First-principles data

Within r2SCAN+rVV10, the reaction GeCl3* + H* → GeCl2* + HCl(g) (elimination from an adsorbed fragment; the group's Cl leaves with the other site's H) at neighbouring atoms of two dimers in one row (Ge-GeCl3 and Ge-H) on otherwise H-covered Si(001)-2×1 (2.36 nm² cell) is found to have a change in the supercell dipole moment along the outward surface normal from the pre-reaction surface to the TS of -0.06 e Å, a Hirshfeld charge on the reacting H atom in the transition state of 0.02 e and a Hirshfeld charge on the reacting Cl atom in the transition state of -0.10 e. Within r2SCAN+rVV10, the etch step (*Ge)GeF3 → *GeF + GeF2(g) (GeF2 leaving; once the site has reacted with 2 HF) on H-Ge(110) surface with each top Ge atom singly terminated (1.36 nm² surface cell) is found to have a Δμz per cell (TS − initial surface, z pointing out of the surface) of -0.16 e Å and a Hirshfeld charge on the reacting F atom at the transition state of -0.21 e.